Computed values

With r²SCAN+rVV10//rev-vdW-DF2, we obtain for the dissociation of adsorbed SiH2Cl2 into adsorbed SiH2Cl and Cl on O-covered, Si-terminated tetragonal WSi2(112) (12.9 O nm⁻²) (simulation cell of 1.24 nm² in the surface plane) (remark: not checked against measurements; the surface itself rearranges; may include a further rebuilding of the surface) a reaction energy (each species adsorbed separately) of -0.34 eV.

Calculations on the etch step (*N)SiF3 + HCl(g) + NH3(g) → *NH + NH3(g) + SiClF3(g) (HCl breaking the last Si-N back bond, with NH3 as the proton's relay; once the site has reacted with 2 HF) on β-Si3N4(0001) with 6.0 NH2 and 6.0 NH per nm² (1.50 nm² cell) with RPBE//r²SCAN+rVV10 (remark: not checked against measurements) yield a reaction energy (from the separated reactants to the separated products) of -0.73 eV, a reaction energy (from the separated reactants to the adsorbed products, before desorption) of -0.63 eV and a desorption energy of both gaseous products of -0.10 eV.

Calculations on the reaction Si2Cl6 → SiCl3* + SiCl3* (dissociative adsorption; SiCl3 = trichlorosilyl) on GaAs(110) surface, no adsorbates or surface termination groups (1.35 nm² slab cell) with HSE06-D3(BJ)//r²SCAN+rVV10 (remark: not checked against measurements) yield a reaction energy (from the separated reactants to the product) of -1.85 eV.

With HSE06-D3(BJ)//r²SCAN+rVV10, we obtain for the reaction O-H* + ZrBr4 → O-ZrBr3* + HBr (first ligand exchange) on (-111) surface of monoclinic HfO2, hydroxylated with 2.3 terminal and 2.3 bridging OH per nm² (periodic cell with a 1.31 nm² cross section) (remark: not checked against measurements; other bonds change too) a reaction energy (from the separated reactants to the separated products) of -1.56 eV, a reaction energy (from the separated reactants to the adsorbed products, before desorption) of -2.26 eV and a desorption energy of the gaseous product of 0.71 eV.

With PBE0-D3(BJ) on r²SCAN+rVV10 geometries, we obtain for the reaction Si-O + H2S → Si-SH + H-O of one molecule with one Si-O bond in porous organosilicate glass (SiCOH) with a CH3:Si ratio of 2:3 (Si27C18O45H54 model) (min. found across such bonds) (remark: the same calculation in r2SCAN+rVV10 missed its lab check on reaction energies; the glass is a bond-switching model) a reaction energy (from the free gas and the empty glass, negative if favourable) of 0.08 eV.

With r²SCAN+rVV10, we obtain for the reaction Nb-O + CH3OH → Nb-OCH3 + H-O of one molecule with one Nb-O bond in amorphous Nb2O5 (at one 2.05 Å bond picked for a low transition state, with the attacked Nb bonded to 6 O, and the leaving O to 2 Nb at an angle of 135° to the bond) (remark: this method missed its lab check on reaction energies; a learned potential made the glass; the search is unsure in glasses with a metal; the attacked bond doesn't fully break) a reaction energy (from the free gas and the empty glass, negative if favourable) of -0.22 eV.

Calculations on the etch step (*Si)SiF3 + F(g) → *Si• + SiF4(g) (F• breaking the last Si-Si back bond) on H-terminated Si(111) with one H per top-layer Si atom (lateral cell area of 1.15 nm²) with HSE06-D3(BJ)//r²SCAN+rVV10 with a CCSD(T) cluster correction (remark: not checked against measurements; its electronic state is in doubt) yield a reaction energy (from the separated reactants to the adsorbed products, before desorption) of -3.95 eV and a desorption energy of the gaseous product of 0.20 eV.

Calculations on the reaction Si-C + HBr → Si-Br + H-C of one molecule with one Si-C bond in a-SiOCN containing 11 at.% H (Si40O40N18C10H14 cell) (at a representative 1.86 Å Si–C bond, attacked Si coordinated by 2 O, 1 N and 1 C, leaving C by 2 H and 2 Si at 109°, 110° and 112° to the bond) with r²SCAN+rVV10 (remark: this method missed its lab check on reaction energies; the glass is a bond-switching model) yield a reaction energy (from the free gas and the empty glass, negative if favourable) of -0.08 eV.

Calculations on the reaction Al(N(CH3)2)(iPr-amd)* → Al(iPr-amd)* + N(CH3)2* on Al-terminated NiAl(100) (iPr-amd: N,N'-diisopropylacetamidinate) with RPBE//rev-vdW-DF2 (remark: this method puts whole depositions too far uphill) yield a reaction energy (each species adsorbed separately) of -0.14 eV.

Calculations on the ligand transfer O* + SO2Cl2 → O-SO2Cl* + Cl*, which hands Cl to a top Co atom (originally bonded to 5 O) on CoO(100) at zero adsorbate coverage (lateral cell area of 1.42 nm²) with rev-vdW-DF2//r²SCAN+rVV10 (remark: not checked against measurements; includes a rearrangement of the surface) yield a reaction energy (from the separated reactants to the product) of -2.29 eV.

Calculations on the dissociation of adsorbed Cp into adsorbed cyclo[CCHCHCHCH] and an adsorbed H atom on Pt(111) with r²SCAN+rVV10//rev-vdW-DF2 (remark: not checked against measurements) yield a reaction energy (each species adsorbed separately) of 0.66 eV.

Calculations on the splitting of surface-bound HCHO into surface-bound CH2 and O on the molybdenum (110) surface already carrying 2.3 ethylcyclopentadienyl ligands per square nanometer (simulation cell of 1.75 nm² in the surface plane) with optB88-vdW//rev-vdW-DF2 (remark: not checked against measurements) yield a reaction energy (each species adsorbed separately) of -1.50 eV.

With optB88-vdW//rev-vdW-DF2, we obtain for the ring opening of adsorbed cyclo[CH(CH3)CH2N(CH3)2SiO] to SiN(CH2CH(CH3)(O))(CH3)2* on Ni(111) (remark: not checked against measurements) a reaction energy (each species adsorbed separately) of 1.01 eV.

Calculations on the reaction RhCl3* → RhCl2* + Cl* on Rh(111) precovered with 9.9 O per nm² (1.01 nm² cell) with r²SCAN+rVV10//rev-vdW-DF2 (remark: this method puts whole depositions too far uphill; the layer rearranges into a higher form than its reference, and a lower one may exist; the search may have missed a lower arrangement of the layer; the slab's lower magnetic state isn't used) yield a reaction energy (each species adsorbed separately) of 0.24 eV.

With r²SCAN+rVV10//rev-vdW-DF2, we obtain for Al(CH3)3* → Al(CH3)2* + CH3* on Al/Ru-terminated RuAl(110) (remark: this method puts whole depositions too far uphill; the slab's lower magnetic state isn't used) a reaction energy (each species adsorbed separately) of -0.41 eV.

Calculations on the reaction MoH(NH3)Cp2* → Mo(NH3)Cp2* + H* on Mo/N-terminated β-Mo2N(001) with RPBE//rev-vdW-DF2 (remark: this method puts whole depositions too far uphill; an adsorbate's ring lies on the surface, and has nearly left its metal) yield a reaction energy (each species adsorbed separately) of 0.02 eV.

Calculations on the reaction cyclo[CH2CH2CH2CHCHCH]* → chd* + H* on Si-terminated hexagonal MoSi2(10-11) (chd: 1,3-cyclohexadiene) with r²SCAN+rVV10//rev-vdW-DF2 (remark: not checked against measurements) yield a reaction energy (each species adsorbed separately) of -0.28 eV.

Calculations on the reaction SiH2Cl2* → SiHCl2* + H* on Si-terminated MnP-type RhSi(011) (axes b < a < c) precovered with 8.8 Cl per nm² (simulation cell of 1.58 nm² in the surface plane) with RPBE//rev-vdW-DF2 (remark: not checked against measurements; the layer rearranges into a higher form than its reference, and a lower one may exist; an adsorbed state may be short-lived) yield a reaction energy (each species adsorbed separately) of 1.02 eV.

With optB88-vdW//rev-vdW-DF2, we obtain for the reaction I2* → 2 I* on Al-terminated D023-ZrAl3(110) (remark: not checked against measurements) a reaction energy (each species adsorbed separately) of -2.42 eV.

Calculations on the reaction CH3* + H* → CH2* + H2(g) (elimination from an adsorbed fragment; the group's H leaves with the other site's H) at the two atoms of one dimer (Si-CH3 and Si-H) on otherwise H-saturated 3C-SiC(001)-2×1 slab (1.52 nm² slab cell) with RPBE//r²SCAN+rVV10 (remark: not checked against measurements; a structure isn't fully relaxed; its electronic state is in doubt) yield a reaction energy (to the separated products) of 3.14 eV and a desorption energy of the gaseous product of -0.03 eV.

Calculations on the splitting of Ir(acac)2 adsorbed on Ir(100) into surface-bound Ir(CH3C(O)CHC(CH2)O)(acac) and one H adatom (acac: acetylacetonate) with optB88-vdW//rev-vdW-DF2 (remark: this method puts whole depositions too far uphill) yield a reaction energy (each species adsorbed separately) of -0.53 eV.

With rev-vdW-DF2 on r²SCAN+rVV10 geometries, we obtain for the reaction La-O + HF → La-F + H-O of one molecule with one La-O bond in non-crystalline La2Hf2O7 (min. found across such bonds) (remark: the same calculation in r2SCAN+rVV10 missed its lab check on reaction energies; a learned potential made the glass; the search is unsure in glasses with a metal) a reaction energy (from the free gas and the empty glass, negative if favourable) of -1.93 eV.

With r²SCAN on r²SCAN+rVV10 geometries, we obtain for the reaction Hf-O + CH3OH → Hf-OCH3 + H-O of one molecule with one Hf-O bond in non-crystalline HfSiO4 (averaged over 3 representative bonds) (remark: the same calculation in r2SCAN+rVV10 missed its lab check on reaction energies; a learned potential made the glass; the search is unsure in glasses with a metal; at some sites the attacked bond doesn't fully break) a reaction energy (from the free gas and the empty glass, negative if favourable) of 1.12 eV.

Calculations on the reaction S-S + H2O → S-OH + H-S of one molecule with one S-S bond in non-crystalline GeS2 (chosen typical bond 2.06 Å, attacked S 1×S + 1×Ge, leaving S 1×S + 1×Ge at 102° to the bond) with r²SCAN on r²SCAN+rVV10 geometries (remark: the same calculation in r2SCAN+rVV10 missed its lab check on reaction energies; a learned potential made the glass) yield a reaction energy (from the free gas and the empty glass, negative if favourable) of 0.83 eV.

With rev-vdW-DF2//r²SCAN+rVV10, we obtain for the ligand transfer F* + BCl3 → Cl* + BFCl2, which hands Cl to a top Mg atom (originally bonded to 5 F; already with 1 Cl in place of as many F) on MgF2 (110) (lateral cell area of 1.58 nm²) (remark: not checked against measurements; the product has a lower form) a reaction energy (from the separated reactants to the separated products) of 0.52 eV and a desorption energy of the gaseous product of 0.62 eV.

Calculations on CH2NH* → CH2* + NH* on Al-terminated Ni2Al3(10-11) with r²SCAN+rVV10//rev-vdW-DF2 (remark: not checked against measurements) yield a reaction energy (each species adsorbed separately) of -0.91 eV.

With optB88-vdW//rev-vdW-DF2, we obtain for the reaction Al(CH3)3* → Al(CH3)2* + CH3* on Al/Sc-terminated Al3Sc(111) precovered with 4.3 N(CH3)2 per nm² (1.16 nm² cell) (remark: this method puts whole depositions too far uphill; the surface itself rearranges) a reaction energy (each species adsorbed separately) of -0.02 eV.

With RPBE//rev-vdW-DF2, we obtain for the reaction Al(CH3CH(CH2)CH3)2(iPr-amd)* → Al(CH3CH(CH2)CH3)2* + iPr-amd* on Al/Cu-terminated η2-CuAl(001) (axes b < c < a) (iPr-amd: N,N'-diisopropylacetamidinate) (remark: this method puts whole depositions too far uphill) a reaction energy (each species adsorbed separately) of -1.11 eV.

Calculations on the reaction Ti(CH3)2Cp2* + H* → Ti(CH3)2(Cp)* + CpH* on Si/Ti-terminated C54-TiSi2(131) (axes a < b < c) with rev-vdW-DF2 (remark: this method puts whole depositions too far uphill) yield a reaction energy (each species adsorbed separately) of -1.42 eV.

Calculations on the reaction Cl* + AlMe2* → AlMe2Cl (ligand's removal by a reducing agent's fragment; following AlMe2Cl → AlMe2* + Cl*; the grafted Al is bonded to four Ta of the surface) on pristine Ta(110) surface (1.23 nm² slab cell) with RPBE//r²SCAN+rVV10 (remark: not checked against measurements; the starting surface has a lower form) yield a reaction energy (to the separated products) of 1.76 eV.

Calculations on the reaction Si2H6* + F* → SiH3SiH2* + HF* on Si-terminated PtSi(011) (axes b < a < c) precovered with 5.1 F per nm² (simulation cell of 1.58 nm² in the surface plane) with RPBE//rev-vdW-DF2 (remark: not checked against measurements; it may split as it lands; the surface itself rearranges) yield a reaction energy (each species adsorbed separately) of 0.45 eV.

Calculations on the surface reaction H2* + Cl* → HCl* + H* on the Si/Ti-terminated Ti5Si3(0001) surface with optB88-vdW//rev-vdW-DF2 (remark: not checked against measurements; the program warned about an electronic state) yield a reaction energy (each species adsorbed separately) of 1.40 eV.